Calculated properties

When Ta2IrAl3 (space group P6_3/mmc, #194) is calculated with HISS, the near-Fermi-level density of states (DOS, window half-width ≈ 0.4 eV) is 0.414 states/eV per atom.
We ran HSE06 on the (100) Hf2CoSn surface (space group P2_1/m, #11) (16.3 Å thick) and found that its calculated band gap is 0.00 eV.
We ran r2SCAN on Pd incorporated on the In sublattice in wolframite-type indium orthoniobate (substituted fraction x = 1/4) and found that its calculated HOMO-LUMO gap is 0.305 eV.
We ran r2SCAN on a (110)-oriented slab of RhZn (approx. thickness 10 Å, Ni instead of the outermost Rh) and found that its near-Fermi-level density of states (DOS, window half-width ≈ 0.2 eV) is 0.485 states/eV per atom.
We ran PBEsol on CdPd8Te6 (space group Cm) (close pair) and found that its near-Fermi-level density of states (DOS, window half-width ≈ 0.4 eV) is 0.496 states/eV per atom.
When Ta3Mo5 (space group P4/mmm, #123) is calculated with r2SCAN, the near-Fermi-level density of states (DOS, window half-width ≈ 0.4 eV) is 0.551 states/eV per atom.
When InGa3N2Sb2 (space group Cm, #8) is calculated with HSE06, the calculated band gap is 0.00 eV.
When the (100) CoTi2Ge2 surface (space group P4/mbm, #127) (12.1 Å thick) is calculated with vdW-DF-cx (remark: doubtful: it includes the strain energy of another functional's geometry), the specific surface energy is 2.05 J m⁻².